DFT results

clean NiAl(110), surface Al atom (bonded to 6 Ni and 4 Al, and to O of the adsorbate; 0.1 Å above the adsorbate-free surface's top heavy atom) beside intact adsorbed NO, adsorbed at a surface density of 1.08 × 10¹⁴ per cm² by r2SCAN+rVV10 => length of the shortest aluminum–nickel bond 2.41 Å, distance from Al to its farthest bonded Ni neighbor 2.79 Å, shortest Al–Al bond 2.94 Å, max. Al-Al bond distance 2.99 Å, surface–adsorbate Al–O bond length 1.84 Å